DFT results

Task: estimate the LDA result for Ta2Pt2GeSi (Pmc21) (remark: doubtful: it includes the strain energy of another functional's geometry).
Answer: ΔEf -0.61 eV/atom

Q: What does PBEsol give for Ca₃GeO₅ (No. 140)?
A: The ΔEf is -2.60 eV/atom.

Q: What does PET-OMat-S (machine-learned potential) give for Mn2Fe3Pd3 (R-3m) (remark: not the ground state)?
A: The ΔEf is 0.05 eV/atom.

Q: What does optB86b-vdW give for Ta₂CrRu (No. 123)?
A: The ΔEf is -0.29 eV/atom.

Q: What does LDA give for CaMg₂Hf₉O₃ (No. 164) (remark: doubtful: it includes the strain energy of another functional's geometry)?
A: The ΔEf is -1.02 eV/atom.

Q: What does PBEsol give for GaBSi₄P₂ (No. 82)?
A: The ΔEf is -0.06 eV/atom.

Task: estimate the r²SCAN result for Co₂AgCu₂In (No. 156) (remark: doubtful: it includes the strain energy of another functional's geometry).
Answer: ΔEf 0.31 eV/atom

Task: estimate the r²SCAN+rVV10 result for Fe₃SnSe₂ (No. 194).
Answer: ΔEf 0.02 eV/atom